Calculated properties

tetragonal LiBaNpF8 (I-4); DFT (r2SCAN); nearest neighbours (Li–F): 1.90 Å; nearest neighbours (Np–F): 2.18 Å; nearest neighbours (Ba–F): 2.58 Å
tetragonal Y2MgRu5B2 (P4/mbm); DFT (r2SCAN); nearest neighbours (Ru–B): 2.21 Å; nearest neighbours (Y–B): 2.73 Å; nearest neighbours (Mg–Ru): 2.74 Å
CoNi5 (Cmmm); DFT (r2SCAN); nearest neighbours (Co–Ni): 2.45 Å; nearest neighbours (Ni–Ni): 2.45 Å
Ti2Fe2CoPtAl2 (P-4m2); DFT (r2SCAN); nearest neighbours (Ti–Co): 2.52 Å; nearest neighbours (Ti–Fe): 2.52 Å; nearest neighbours (Fe–Al): 2.54 Å; nearest neighbours (Pt–Al): 2.60 Å
PbVTeO6 (P-31c); DFT (r2SCAN); nearest neighbours (Te–O): 1.93 Å; nearest neighbours (V–O): 1.93 Å; nearest neighbours (Pb–O): 2.57 Å
orthorhombic AuScSnTe3 (Cmcm); r2SCAN+rVV10; nearest neighbours (Au–Te): 2.75 Å; nearest neighbours (Sc–Te): 2.96 Å; nearest neighbours (Au–Sn): 3.04 Å
rhombohedral Yb2MgOsO6 (R-3); DFT (r2SCAN); nearest neighbours (Os–O): 1.97 Å; nearest neighbours (Mg–O): 2.06 Å; nearest neighbours (Yb–O): 2.24 Å
tetragonal In3Ga4 (I4/mmm); DFT (r2SCAN); nearest neighbours (Ga–Ga): 2.83 Å; nearest neighbours (In–Ga): 3.12 Å
Sr3Au8Sn3 (Pnnm); DFT (r2SCAN); nearest neighbours (Au–Sn): 2.70 Å; nearest neighbours (Au–Au): 2.81 Å; nearest neighbours (Sr–Au): 3.23 Å
orthorhombic NiPd3Cu2 (Cmmm); DFT (r2SCAN); nearest neighbours (Ni–Pd): 2.56 Å; nearest neighbours (Pd–Cu): 2.57 Å
monoclinic Ba5Pt2O9(O2) (C2/c); DFT (r2SCAN); nearest neighbours (O–O): 1.47 Å; nearest neighbours (Pt–O): 1.92 Å; nearest neighbours (Ba–O): 2.55 Å
SrCa3 (Pmm2); DFT (r2SCAN); nearest neighbours (Ca–Ca): 3.99 Å; nearest neighbours (Sr–Ca): 4.03 Å
Sc2MgAg3 (P4/mmm); DFT (r2SCAN); nearest neighbours (Mg–Ag): 2.90 Å; nearest neighbours (Sc–Ag): 2.94 Å
Sc2In3Ga3 (Pmmm); DFT (r2SCAN); nearest neighbours (Sc–Ga): 2.97 Å; nearest neighbours (In–Ga): 2.99 Å; nearest neighbours (In–In): 3.02 Å
monoclinic KAsBr3 (C2/m); r2SCAN+rVV10; nearest neighbours (As–Br): 2.37 Å; nearest neighbours (K–Br): 3.18 Å
triclinic MnInCr2O6 (P1); r2SCAN+U; nearest neighbours (Cr–O): 1.95 Å; nearest neighbours (Mn–O): 1.95 Å; nearest neighbours (In–O): 2.06 Å